Task: estimate the DFT-r2SCAN result for La3Cu2In7 (space group R-3m).
Answer: reflectance (450 nm) 58 %, reflectance (550 nm) 60 %, reflectance (633 nm) 62 % and reflectance (650 nm) 62 %